Simulation summary

Task: estimate the r2SCAN meta-GGA result for ordered MgGe0.5Si0.5N2 (I-4).
Answer: volume per atom 11.1 Å3/atom